With r²SCAN+rVV10, we obtain for Cs2SnI2Cl4 (I4/mmm, no. 139) an E_above_hull of 19 meV atom⁻¹, a cohesion energy of 3.06 eV per atom, a calculated density of 4.14 g/cm3 and a formation energy with SOC of -1.591 eV per atom.